At the MACE-MPA-0 (machine-learned potential) level, a neutral vacant Se site (VSe) in LuTlSe2 (space group R-3m) (28-atom simulation cell, with respect to the elemental phases) shows a formation energy of 3.30 eV.
According to hybrid DFT (HSE06), brookite (TiO2) has a theoretical band gap of 3.81 eV. Experimentally, it has a band gap of 3.2 eV (brookite, direct).
At the DFT (PBE) level, the (110) face of NiFe (space group P4/mmm) (t_film = 6.9 Å) shows a net magnetic moment of 1.68 μB/atom.
At the DFT (r2SCAN) level, ordered AlP0.25As0.5Sb0.25 (space group R3m) (remark: doubtful: it includes the strain energy of another functional's geometry) shows a formation energy of -0.52 eV/atom.
At the DFT (PBEsol) level, the (001) face of monoclinic ZnWO4 (t_film = 5.0 Å) shows an electron affinity of 4.34 eV.
At the optB88-vdW level, the (11-20) face of B2NP (space group R3m) (t_film = 7.2 Å) (remark: doubtful: it includes the strain energy of another functional's geometry) shows a surface energy of 0.71 J/m2.
According to PBE+D3(BJ), the (0001) face of trigonal Te (t_film = 9.9 Å) has a surface energy of 0.63 J/m2.
At the DFT (PBEsol) level, the (11-20) face of BaAg2S2 (space group P-3m1) (t_film = 8.8 Å) shows an electron affinity of 3.13 eV.
According to PBE+D3(BJ), Pb substituting for Ga (site 2 of 2) in InGa2Al3N6 (space group P1) (1 in 4) (remark: doubtful: it includes the strain energy of another functional's geometry) has a substitution energy of 4.24 eV.
At the PBE+D3(BJ) level, a neutral H interstitial (H_i) in TaSSe (space group P63mc) (cell size N_atoms = 24) shows a density of states within about 0.4 eV of the Fermi level of 0.527 states/eV per atom.
At the PET-OMat-S (machine-learned potential) level, the (001) face of PdNiGeSi (space group P21/m) (t_film = 18.0 Å) shows a surface energy of 1.07 J/m2.
At the PBE+D3(BJ) level, an ultrathin sheet of Sb2Se3 (space group Pnma) (N = 2 layers) shows a mean distance to the nearest neighbour of 2.670 Å, a height between the outermost atoms of 11.23 Å and a mean spacing of the layers of 5.966 Å.